Calculated properties

pyrochlore Lu$_2$V$_2$O$_7$ was studied in MACE-MPA-0 (machine-learned potential), where its volume equals 11 Å³ per atom.
orthorhombic NbReMo$_2$Se$_8$ in Pmm2 was studied in HSE06+D3(BJ), where its volume equals 19 Å³ per atom.
Within DFT (PBEsol), HfCu2 in P6/mmm (+2.25% biaxial strain in the (0001) plane) (remark: doubtful) is found to have an energy relative to the unstrained cell of 10.41 meV/atom.
tetragonal RhCoP in P4/nmm was studied in PET-OMat-S (machine-learned potential), where its lowest optical phonon at the zone centre (negative if imaginary) equals 110.2 cm⁻¹.
Within MACE-MPA-0+D3(BJ) (machine-learned potential), monoclinic Ba$_2$CuAgO$_3$ in Cm is found to have an elastic Debye temperature of 206.7 K.
Within r2SCAN meta-GGA, Sc2HfGa5 in I4mm is found to have a volume of 18 Å³ per atom.
Within mBEEF, sphalerite zinc telluride (-0.5% biaxial strain in the (001) plane) is found to have an energy relative to the unstrained cell of -0.034 meV/atom and a mean in-plane stress, positive in tension of -0.421 GPa.
tetragonal Li$_7$O$_2$I$_3$ in I4/mmm was studied in DD-r2SCANH, where its calculated smallest direct gap equals 6.582 eV.
Within DFT (PBEsol), orthorhombic LuAlTa$_2$O$_8$ in Imm2 is found to have a static dielectric constant of 68.
trigonal MgCu$_2$Se$_2$ in P-3m1 was studied in GAM, where its electron effective mass equals 0.07 electron masses.
Within DFT (PBEsol), orthorhombic Sc$_4$BS$_3$ in Cmmm (remark: without LO-TO splitting) is found to have a highest zone-center phonon of 498 cm⁻¹.
tetragonal LiAuAl$_2$S$_4$ in I-4 was studied in DFT (PBEsol), where its electron effective mass equals 0.24 electron masses.
tetragonal ordered Ba$_{0.5}$Sr$_{0.5}$Mo$_{0.5}$W$_{0.5}$O$_4$ in I-4m2 was studied in DFT (PBEsol), where its shear modulus (Hill average) equals 19.24 GPa, its Young's modulus (Hill average) equals 52.31 GPa, its elastic constant C11 equals 113.5 GPa, its elastic constant C12 equals 22.79 GPa, its elastic constant C13 equals 37.46 GPa and its elastic constant C33 equals 142.1 GPa.
Within r2SCAN meta-GGA, rhombohedral ordered Sr$_{0.5}$Ca$_{0.5}$Br in R-3m (+1.5% uniaxial strain along [1-100]) is found to have a volume of 41 Å³ per atom.
Within RPA@r2SCAN, cubic CsRbSe in F-43m is found to have a formation energy of -1.3 eV per atom.
monoclinic ordered Cs$_{0.5}$K$_{0.5}$BeBr$_3$ in Cm (-0.75% biaxial strain in the (100) plane) was studied in HSE06 hybrid DFT, where its calculated smallest direct gap equals 5.764 eV.
Within r2SCAN meta-GGA, Cr5W in C2/m is found to have a density of states within about 0.2 eV of the Fermi level of 0.594 states/eV per atom.
orthorhombic Ta$_2$WTiC$_4$ in Cmmm was studied in rev-vdW-DF2, where its density of states within about 0.2 eV of the Fermi level equals 0.323 states/eV per atom.
rhombohedral HfCuPd$_3$Zn in R3m was studied in N12, where its formation energy equals -0.4 eV per atom.
tetragonal HfZr$_2$Cu in P4/mmm (-0.8% biaxial strain in the (001) plane) was studied in r2SCAN meta-GGA, where its lowest optical phonon at the zone centre (negative if imaginary) equals 96.26 cm⁻¹.
Within r2SCAN meta-GGA, MoPd2 in Immm is found to have a volume of 15 Å³ per atom.
Within DFT (PBEsol), trigonal IrCu$_2$ in P-3m1 is found to have a phonon-limited resistivity at 300 K of 9 μΩ cm.
tetragonal Pb$_2$Fe$_2$OS$_2$F$_2$ in I4/mmm (-3% biaxial strain in the (001) plane) was studied in r2SCAN meta-GGA (remark: doubtful: the run may have ended in a false, metastable or unconverged electronic or spin state), where its density of states within about 0.2 eV of the Fermi level equals 0.222 states/eV per atom and its spin polarisation near the Fermi level equals -97.26 %.
trigonal FeCo$_4$Mn in P3m1 was studied in HSE06 hybrid DFT, where its volume equals 13 Å³ per atom.
Within HSE06 hybrid DFT, Cu2CdGeSSe3 in Cm (at 4 GPa) is found to have a calculated band gap of 1.2 eV.
trigonal Sn$_6$STe$_5$ in P-3m1 (at 3 GPa) was studied in PET-OMat-S (machine-learned potential), where its lowest optical phonon at the zone centre (negative if imaginary) equals 32.57 cm⁻¹.
tetragonal ordered Mg$_{0.25}$Cd$_{0.5}$Hg$_{0.25}$Se in I-42m (+1.2% biaxial strain in the (001) plane) was studied in r2SCAN meta-GGA (remark: without LO-TO splitting), where its highest zone-center phonon equals 275 cm⁻¹.
tetragonal KNaLiVTe$_4$ in I-4 was studied in r2SCAN+D3(BJ) (remark: without LO-TO splitting), where its highest zone-center phonon equals 314 cm⁻¹.
Within MS-B86bl, orthorhombic VCu in Pmma is found to have a density of states within about 0.2 eV of the Fermi level of 0.731 states/eV per atom and a mean Fermi velocity of 3.545 10⁵ m/s.
Within r2SCAN meta-GGA, orthorhombic NbMoN$_2$ in Pmc2$_1$ is found to have a lattice constant a of 2.854 Å, a lattice constant b of 5.819 Å, a lattice constant c of 5.035 Å, a density of 8.612 g/cm³ and a mean distance to the nearest neighbour of 2.195 Å.
hexagonal MoCo$_5$ in P-62m was studied in HSE06 hybrid DFT (remark: doubtful), where its formation energy equals 0.1 eV per atom.
rhombohedral ordered ZrS$_{0.5}$Se$_{0.5}$Te in R3m was studied in HSE06 hybrid DFT, where its calculated smallest direct gap equals 1.255 eV.